Computed values

When Sc2ZrNiAu2Al3 [Amm2, #38] is calculated with r2SCAN, the elastic constant C11 is 143 GPa, the elastic constant C12 is 113 GPa, the elastic constant C13 is 114 GPa, the elastic constant C22 is 188 GPa, the elastic constant C23 is 82.1 GPa and the elastic constant C33 is 181 GPa.

When ScNi5Ge2 [Immm, #71] is calculated with r2SCAN, the reflectance at a wavelength of 450 nm is 50 %, the reflectance at a wavelength of 550 nm is 54 %, the reflectance at a wavelength of 633 nm is 61 % and the reflectance at a wavelength of 650 nm is 63 %.